Calculated properties

Formula	Symmetry	Case	Functional	Remark	Result
La4N2S3	C2/c	under uniaxial strain of -1.5% in the [010] direction	PBEsol	-	strain energy per atom 1.895 meV/atom; tension-positive uniaxial stress -1.764 GPa
Sr3Sc2O5Te	P4/mmm	-	MACE-MPA-0 (machine-learned potential)	without LO-TO splitting	top zone-centre optical mode 673 cm-1
InGaS3	Cmc21	-	LDA	-	lowest zone-centre optic mode frequency (negative when imaginary) 42.71 cm-1
RbZnAuS2	Cmme	-	r²SCAN+SOC	-	mean atomic volume 25.2 Å3/atom
α-oxygen	C2/m	-	r²SCAN+SOC	-	total magnetic moment per atom 1.00 μB per atom
In2GaAlAsSb3	Cm	-	r²SCAN+SOC	doubtful: it includes the strain energy of another functional's geometry	formation energy per atom -0.28 eV per atom
TiCoIrAl	Pmmm	at the lattice parameters of TiCoNiAl	PBEsol	-	total magnetic moment per atom 0.14 μB per atom
Mn6GaSn2Si3	Cmmm	under 16 GPa	PBEsol	-	unit-cell parameter a 3.968 Å; unit-cell edge length b 11.86 Å; unit-cell parameter c 5.948 Å; density 8.553 g/cm^3; average nearest-neighbour interatomic distance 2.396 Å; shortest Mn–X distance (X in the first shell) 2.333 Å